{"formula": "(In2O3)0.6(ZnO)0.4 glass", "xc": "r2SCAN+rVV10", "remark": "a learned potential made the glass", "harmonic specific heat at 500 K [kJ/(kg K)]": 0.436, "harmonic specific heat at 600 K [kJ/(kg K)]": 0.447}
{"formula": "amorphous W50B40Si10", "xc": "r2SCAN", "remark": "a learned potential made the glass; this method failed its lab check", "κe + κL at 600 K [W m⁻¹ K⁻¹]": 8.69}
{"formula": "(ZrO2)0.75(BaO)0.25 glass", "xc": "r2SCAN+rVV10", "remark": "a learned potential made the glass; this method failed its lab check; its conductivities tend to be low", "Allen–Feldman κ at 600 K [W m⁻¹ K⁻¹]": 0.878}
{"formula": "amorphous ZrO2", "case": "C on O's site, mean over sites", "xc": "HSE06", "remark": "this method failed its lab check; a learned potential made the glass; often metastable", "charge-state transition level (0/-1) referenced to the VBM [eV]": 3.44, "charge-state transition level (0/-1) under the CBM [eV]": 1.77, "charge-state transition level (+1/-1) referenced to the VBM [eV]": 3.31, "charge-state transition level (+1/-1) under the CBM [eV]": 1.90}
{"formula": "Si0.87Al0.13O1.36N0.384 glass", "xc": "r2SCAN", "remark": "a learned potential made the glass", "static dielectric constant": 5.341}
{"formula": "Hf0.46Al0.44La0.05Si0.05O1.627N0.086 glass", "xc": "r2SCAN+rVV10", "remark": "a learned potential made the glass", "density [g/cm³]": 6.66}
{"formula": "(SiO2)0.88(ZrO2)0.12 glass", "xc": "r2SCAN+rVV10", "remark": "a learned potential made the glass; this method failed its lab check; its conductivities tend to be low", "Allen–Feldman κ at 600 K [W m⁻¹ K⁻¹]": 0.980}
{"formula": "(Al2O3)0.79(B2O3)0.21 glass", "xc": "r2SCAN+rVV10", "remark": "a learned potential made the glass", "optical relative permittivity ε_opt": 2.71, "static dielectric constant": 7.41}
{"formula": "Ga21As43Se9S27 glass (at.%)", "xc": "r2SCAN with HSE06's shift", "remark": "a learned potential made the glass; this method failed a lab check: Tauc gap, between like materials", "theoretical band gap energy by the Tauc method [eV]": 1.440}
{"formula": "amorphous Si55Mg40Y5 oxide", "xc": "r2SCAN", "remark": "a learned potential made the glass", "static dielectric constant": 6.912}
{"formula": "amorphous La56Al44 oxide", "xc": "r2SCAN+rVV10", "remark": "a learned potential made the glass", "harmonic specific heat at 100 K [kJ/(kg K)]": 0.187, "harmonic specific heat at 150 K [kJ/(kg K)]": 0.271, "harmonic specific heat at 200 K [kJ/(kg K)]": 0.335, "harmonic specific heat at 250 K [kJ/(kg K)]": 0.382, "harmonic specific heat at room temperature [kJ/(kg K)]": 0.417, "harmonic specific heat at 400 K [kJ/(kg K)]": 0.463}
{"formula": "amorphous Sn64Zn25Ge11 oxide", "xc": "r2SCAN+rVV10", "remark": "a learned potential made the glass", "density [g/cm³]": 6.23}